First-principles data

DFT-r2SCAN gives tetragonal Au₄CuMg₃ (P4/mmm) a mean Bader atomic volume of magnesium of 5.6 Å^3, a mean Bader atomic volume of copper of 11.8 Å^3 and a mean Bader atomic volume of gold of 26.2 Å^3. r2SCAN+rVV10 predicts that rhombohedral LaRb₃Cl₆ (R3̄) has a mean Bader atomic volume of rubidium of 28.7 Å^3, a mean Bader atomic volume of lanthanum of 20.6 Å^3 and a mean Bader atomic volume of chlorine of 37.8 Å^3. DFT-r2SCAN gives rhombohedral ordered CaMg₁.₅Zn₀.₅ (R3̄m) a mean Bader atomic volume of calcium of 17.5 Å^3, a mean Bader atomic volume of magnesium of 23.4 Å^3 and a mean Bader atomic volume of zinc of 44.0 Å^3. DFT-r2SCAN gives rhombohedral InNi₅Sr (R3̄m) a mean Bader atomic volume of strontium of 15.8 Å^3, a mean Bader atomic volume of nickel of 13.8 Å^3 and a mean Bader atomic volume of indium of 19.2 Å^3. DFT-r2SCAN gives orthorhombic Ag₃B₅O₉ (P2₁2₁2₁) a mean Bader atomic volume of silver of 18.7 Å^3, a mean Bader atomic volume of boron of 1.3 Å^3 and a mean Bader atomic volume of oxygen of 12.5 Å^3. r2SCAN+rVV10 gives rhombohedral PbCa₂I₆ (R3̄m) a mean Bader atomic volume of calcium of 14.6 Å^3, a mean Bader atomic volume of lead of 26.5 Å^3 and a mean Bader atomic volume of iodine of 51.7 Å^3. DFT-r2SCAN predicts that cubic GaZnHfSc (F4̄3m) has a mean Bader atomic volume of scandium of 11.6 Å^3, a mean Bader atomic volume of hafnium of 17.9 Å^3, a mean Bader atomic volume of zinc of 19.8 Å^3 and a mean Bader atomic volume of gallium of 22.8 Å^3. DFT-r2SCAN gives tetragonal Ir₂RhTa (P4/mmm) a mean Bader atomic volume of tantalum of 11.4 Å^3, a mean Bader atomic volume of rhodium of 14.3 Å^3 and a mean Bader atomic volume of iridium of 16.5 Å^3. DFT-r2SCAN gives monoclinic Zr₃Hf₂Si₄ (P2₁/c) a mean Bader atomic volume of hafnium of 16.2 Å^3, a mean Bader atomic volume of zirconium of 14.5 Å^3 and a mean Bader atomic volume of silicon of 22.0 Å^3. r2SCAN+U predicts that Co3OF5 (P-1) has a mean Bader atomic volume of cobalt of 8.7 Å^3, a mean Bader atomic volume of oxygen of 13.0 Å^3 and a mean Bader atomic volume of fluorine of 12.4 Å^3. r2SCAN+rVV10 gives tetragonal AuAgRb₂Cl₆ (I4/mmm) a mean Bader atomic volume of rubidium of 29.6 Å^3, a mean Bader atomic volume of silver of 16.9 Å^3, a mean Bader atomic volume of gold of 18.2 Å^3 and a mean Bader atomic volume of chlorine of 29.9 Å^3. DFT-r2SCAN gives Ca2Mg3Pt2Ga (Cm) a mean Bader atomic volume of calcium of 15.1 Å^3, a mean Bader atomic volume of magnesium of 11.4 Å^3, a mean Bader atomic volume of platinum of 42.3 Å^3 and a mean Bader atomic volume of gallium of 24.9 Å^3. DFT-r2SCAN predicts that LaPtGaAl2 (I4mm) has a mean Bader atomic volume of lanthanum of 22.1 Å^3, a mean Bader atomic volume of platinum of 34.2 Å^3, a mean Bader atomic volume of gallium of 23.9 Å^3 and a mean Bader atomic volume of aluminum of 10.1 Å^3. DFT-r2SCAN gives orthorhombic K (Cmcm) a mean Bader atomic volume of potassium of 67.1 Å^3. r2SCAN+rVV10 gives trigonal PaRbCsBr₆ (P3̄1c) a mean Bader atomic volume of cesium of 41.8 Å^3, a mean Bader atomic volume of rubidium of 29.3 Å^3, a mean Bader atomic volume of protactinium of 20.7 Å^3 and a mean Bader atomic volume of bromine of 43.0 Å^3. DFT-r2SCAN gives orthorhombic Al₂GaLa (Ama2) a mean Bader atomic volume of lanthanum of 24.0 Å^3, a mean Bader atomic volume of gallium of 23.5 Å^3 and a mean Bader atomic volume of aluminum of 20.6 Å^3. DFT-r2SCAN predicts that orthorhombic IrNi₂Ti₃ (Cmmm) has a mean Bader atomic volume of titanium of 9.8 Å^3, a mean Bader atomic volume of nickel of 16.4 Å^3 and a mean Bader atomic volume of iridium of 21.3 Å^3. r2SCAN+rVV10 predicts that monoclinic HgPb₂S₃ (C2/m) has a mean Bader atomic volume of lead of 24.4 Å^3, a mean Bader atomic volume of mercury of 22.5 Å^3 and a mean Bader atomic volume of sulfur of 26.4 Å^3. DFT-r2SCAN predicts that tetragonal In₂AuY (P4/mmm) has a mean Bader atomic volume of yttrium of 15.9 Å^3, a mean Bader atomic volume of gold of 27.6 Å^3 and a mean Bader atomic volume of indium of 23.7 Å^3. DFT-r2SCAN predicts that orthorhombic InCoHf (Cmcm) has a mean Bader atomic volume of hafnium of 14.9 Å^3, a mean Bader atomic volume of cobalt of 16.3 Å^3 and a mean Bader atomic volume of indium of 23.6 Å^3. r2SCAN+U gives monoclinic NbNpBa₂O₆ (C2/m) a mean Bader atomic volume of barium of 23.4 Å^3, a mean Bader atomic volume of neptunium of 17.7 Å^3, a mean Bader atomic volume of niobium of 9.0 Å^3 and a mean Bader atomic volume of oxygen of 14.2 Å^3. DFT-r2SCAN predicts that monoclinic Ga₂RhZr₂ (C2/m) has a mean Bader atomic volume of zirconium of 15.7 Å^3, a mean Bader atomic volume of rhodium of 21.0 Å^3 and a mean Bader atomic volume of gallium of 18.9 Å^3. r2SCAN+U predicts that triclinic SrZnCoP₂O₈ (P1̄) has a mean Bader atomic volume of strontium of 17.1 Å^3, a mean Bader atomic volume of zinc of 9.7 Å^3, a mean Bader atomic volume of cobalt of 9.3 Å^3, a mean Bader atomic volume of phosphorus of 2.8 Å^3 and a mean Bader atomic volume of oxygen of 14.1 Å^3. r2SCAN+rVV10 gives monoclinic Y₆GeTe₅ (C2/m) a mean Bader atomic volume of yttrium of 17.1 Å^3, a mean Bader atomic volume of germanium of 35.9 Å^3 and a mean Bader atomic volume of tellurium of 40.7 Å^3.